Calculated properties

polar orthorhombic (Pca21) Hf0.5Zr0.5O2 with La on 6.25% of the cation sites and P on 6.25% of the cation sites, stress-free, one quasi-random Hf14Zr14La2P2O64 cell / r2SCAN+rVV10 (remark: the polar phase is strongly distorted; a more distorted form of the stress-free polar phase is lower) / mean bond length of Hf: 2.115 Å